We ran r²SCAN on RuCuAl2 in P4/mmm and found that its lowest optical phonon at the zone centre (negative if imaginary) is 133.8 cm⁻¹.